With hybrid DFT (HSE06), we obtain for Sb substituting for Bi in Ba2In2Bi2P (C2/m) (1 in 8) a density of states within about 0.4 eV of the Fermi energy of 0.259 states/eV per atom.
Calculations on AgAu3Hg4Se4 (P-1) with SOGGA (remark: doubtful: the gap is so narrow that the bands may be inverted) yield a conduction-band effective mass of 0.15 m₀.